Crystal  Case  Functional  Remark  Isotropic HFCC of ⁶⁷Zn [MHz]  Zinc-67 principal hyperfine parameter A of smallest magnitude [MHz]  Intermediate-magnitude principal value of the ⁶⁷Zn hyperfine tensor [MHz]  ⁶⁷Zn HFC tensor principal value of greatest magnitude [MHz]
low-density amorphous InGaZnO4 (5.53 g/cm³)  Zn atom (neighbours O at 1.89 and 1.92 Å; nearest metal Zn at 2.45 Å; 2.24 Å from the defect) with the most spin in its sphere at an O vacancy holding one H (charge 0; as H on metal; the missing O was bonded to 1 In and 2 Zn; nearest metals Zn at 1.5 Å, Zn at 2.2 Å, In at 2.3 Å, Ga at 3.0 Å and Zn at 3.4 Å)  r²SCAN  not checked against measurements; a learned potential made the glass; it may ionize in a larger cell; the isotropic part lacks core polarization; this form is never the stable one in HSE06  437  425  430  457